{"formula": "arsenic triselenide", "sg": "C2/m", "case": "Rh incorporated on the As sublattice (Rh_As), Wyckoff position 4i, 6-fold coordinated by Se, average bond length 2.68 Å", "xc": "r2SCAN+rVV10", "net atomic charge of Rh from Bader analysis, defect charge state 0 [e]": 0.37}
{"formula": "Ga₃AlP₄", "sg": "P4̄3m", "case": "Rh incorporated on the Ga sublattice (Rh_Ga), ordered alloy", "xc": "r2SCAN", "remark": "this charge state isn't settled", "net atomic charge of Rh from Bader analysis, defect charge state 0 [e]": 0.00, "net atomic charge of Rh from Bader analysis, defect charge state -1 [e]": 0.04}